Compound & Symmetry & Functional & Result \\
\hline
orthorhombic C$_{12}$H$_{24}$Si$_3$ & Fdd2 & r²SCAN+rVV10 & band-gap shift per unit pressure -103 meV/GPa; theoretical dE_g/d ln V 0.87 eV; theoretical V(∂E$_g$^dir/∂V) 0.78 eV; modulus of hydrostatic compression 8.4 GPa \\
orthorhombic In$_2$Ca$_5$P$_6$ & Pbam & r2SCAN & band-gap shift per unit pressure 1.0 meV/GPa; theoretical dE_g/d ln V -0.06 eV; theoretical V(∂E$_g$^dir/∂V) 0.06 eV; modulus of hydrostatic compression 58.0 GPa \\
AgCuF3 & C2/c & r2SCAN & band-gap shift per unit pressure -57.9 meV/GPa; theoretical dE_g/d ln V 4.08 eV; theoretical V(∂E$_g$^dir/∂V) 4.02 eV; logarithmic volume derivative of the magnetic moment 0.10; modulus of hydrostatic compression 70.4 GPa \\
Zr(SO4)2 & Pnma & r2SCAN & band-gap shift per unit pressure 29.9 meV/GPa; theoretical dE_g/d ln V -2.48 eV; modulus of hydrostatic compression 82.8 GPa \\
Cs2O2Zn & P21/c & r2SCAN & band-gap shift per unit pressure 122 meV/GPa; theoretical dE_g/d ln V -3.73 eV; theoretical V(∂E$_g$^dir/∂V) -3.74 eV; modulus of hydrostatic compression 30.5 GPa \\
cryolite-type GaNa$_3$F$_6$ & - & r2SCAN & band-gap shift per unit pressure 90.2 meV/GPa; theoretical dE_g/d ln V -4.93 eV; theoretical V(∂E$_g$^dir/∂V) -4.99 eV; modulus of hydrostatic compression 54.7 GPa \\
monoclinic Nb$_3$Tl$_2$Br$_9$ & C2/m & r²SCAN+rVV10 & band-gap shift per unit pressure -41.7 meV/GPa; theoretical dE_g/d ln V 0.87 eV; theoretical V(∂E$_g$^dir/∂V) 0.79 eV; modulus of hydrostatic compression 20.9 GPa \\
monoclinic ZrCrCa$_2$O$_6$ & P2$_1$/c & r²SCAN+U & band-gap shift per unit pressure 1.7 meV/GPa; theoretical dE_g/d ln V -0.30 eV; theoretical V(∂E$_g$^dir/∂V) -0.13 eV; logarithmic volume derivative of the magnetic moment 0.42; modulus of hydrostatic compression 179 GPa \\